compound; space group; theory; remark; energy of mixing from InAlPAs and InAlPSb in the Pm structure [meV/atom]
In₄Al₄P₄Sb₃As; Cm, no. 8; B3LYP; doubtful: it includes the strain energy of another functional's geometry; -5.237
In₂Al₂P₂SbAs; Pm, no. 6; DFT (PBEsol); -; -4.804